compound, system, functional, remark, standard Gibbs energy change at 25 °C [kJ/mol]
"aqueous conversion of [WO2(C6H5O3)(OH)(H2O)] (distorted octahedral, singlet, ligand bound by 1 carbonyl O and 1 phenolic O) to [WO2(C6H5O3)(OH)] (trigonal bipyramidal, singlet, ligand bound by 1 carbonyl O and 1 phenolic O)", "balanced by liquid water; ligand, in any protonation state: maltolate", PBE0-D3(BJ)/SMD//B3LYP-D4 with no outer waters, not checked against measurements, 5.4
"the aqueous conversion of [In(HO2)2(H2O)5]⁺ (capped octahedral, singlet, ligand bound by 2 O, protonated at O ×2) to [In(HO2)2(H2O)4]⁺ (octahedral, singlet, ligand bound by 2 O, protonated at O ×2)", "balanced by liquid water; ligand, in any protonation state: peroxide", ωB97M-V/SMD//B3LYP-D4 with no outer waters, not checked against measurements, -17.5
"the aqueous conversion of [Cu(C7H6N2)(OH)(H2O)4]⁺ (octahedral, doublet, ligand bound by 1 ring N, protonated at ring N) to [Cu(C7H6N2)(OH)(H2O)3]⁺ (square pyramidal, doublet, ligand bound by 1 ring N, protonated at ring N)", "balanced by liquid water; ligand, in any protonation state: benzimidazole", PBE0-D3(BJ)/SMD//B3LYP-D4 with no outer waters, not checked against measurements, -6.7
"aqueous conversion of [VF3(OH)(H2O)2] (distorted octahedral, doublet) to [VF3(OH)(H2O)] (trigonal bipyramidal, doublet)", balanced with H2O(l), PBE0-D3(BJ)/SMD//B3LYP-D4 with no outer waters, not checked against measurements, 8.3